Calculations on orthorhombic SrZn2 [Imma] (wavelength: 555, thickness: 10) with PBEsol, from the optical spectrum yield a plasma energy of the free electrons of 3.78 eV.

With r²SCAN, from the optical spectrum, we obtain for hexagonal TiPtAl [P63/mmc] a plasma energy of the free electrons of 5.33 eV.